{"formula": "trigonal Hf4C2NCl2", "sg": "P-3m1", "xc": "r2SCAN+D4", "ρ [g/cc]": 10.03, "energy above the lowest-energy combination of other phases [meV atom⁻¹]": 40, "N(EF) [per eV per atom]": 0.27}
{"formula": "Na2HgGeS4", "sg": "I-42m", "xc": "r2SCAN", "ρ [g/cc]": 3.69, "energy above the lowest-energy combination of other phases [meV atom⁻¹]": 53, "energy of cohesion [eV/atom]": 3.05}
{"formula": "Zr3CdO", "sg": "Cmcm", "xc": "r2SCAN", "ρ [g/cc]": 7.34, "energy above the lowest-energy combination of other phases [meV atom⁻¹]": 26, "N(EF) [per eV per atom]": 0.55}
{"formula": "trigonal NaMgGeTe3", "sg": "P-31m", "xc": "r2SCAN", "ρ [g/cc]": 4.55, "energy above the lowest-energy combination of other phases [meV atom⁻¹]": -17, "energy of cohesion [eV/atom]": 2.97}
{"formula": "orthorhombic YHfOF5", "sg": "Pmc21", "xc": "r2SCAN", "ρ [g/cc]": 6.71, "energy above the lowest-energy combination of other phases [meV atom⁻¹]": 88, "energy of cohesion [eV/atom]": 6.36}
{"formula": "orthorhombic NiTe2O5", "sg": "Pnma", "xc": "r2SCAN+U", "ρ [g/cc]": 5.68, "energy above the lowest-energy combination of other phases [meV atom⁻¹]": 8, "experiment": "density 5.71 g/cm³ (single crystal)"}
{"formula": "orthorhombic ordered Mg0.5Cd0.5As2", "sg": "F222", "xc": "r2SCAN+rVV10", "ρ [g/cc]": 4.95, "energy above the lowest-energy combination of other phases [meV atom⁻¹]": 27, "energy of cohesion [eV/atom]": 2.83}
{"formula": "triclinic La2Zr3O9", "sg": "P-1", "xc": "r2SCAN", "ρ [g/cc]": 6.14, "energy above the lowest-energy combination of other phases [meV atom⁻¹]": 29, "energy of cohesion [eV/atom]": 7.35}
{"formula": "hexagonal TiWAs2", "sg": "P-6m2", "xc": "PBEsol", "ρ [g/cc]": 9.88, "energy above the lowest-energy combination of other phases [meV atom⁻¹]": 40, "N(EF) [per eV per atom]": 0.15}
{"formula": "Sc2MgB6", "sg": "Pbam", "xc": "r2SCAN", "ρ [g/cc]": 3.32, "energy above the lowest-energy combination of other phases [meV atom⁻¹]": 62, "energy of cohesion [eV/atom]": 5.82, "N(EF) [per eV per atom]": 0.19}
{"formula": "monoclinic Sb2O(SO4)2", "sg": "C2", "xc": "PBEsol", "ρ [g/cc]": 4.08, "energy above the lowest-energy combination of other phases [meV atom⁻¹]": 16}
{"formula": "Rb4Cu2HgO4", "sg": "P21/c", "xc": "r2SCAN+U", "ρ [g/cc]": 4.69, "energy above the lowest-energy combination of other phases [meV atom⁻¹]": 38}